Calculated properties

compound, symmetry, system, functional, "shortest Cr–S bond length, q = 0 [angstrom]", off-center displacement of Cr (charge state 0) [angstrom]
Ge4Se3S, P-1, "Cr on Ge's site, an ordered alloy, on the 2i site with 1 S + 2 Se neighbours at a mean 2.53 Å", DD-RSH-CAM, 2.46, 0.62